Calculated properties

formula & symmetry & case & method & average outward relaxation of the first-neighbor shell around the defect [Å] & maximum displacement of a host atom from its unrelaxed position [Å] \\
\hline
Sc4CoPd2Zn & R-3m & neutral Co vacancy, 32-atom cell & DFT (r2SCAN) & 0.017 & 0.043 \\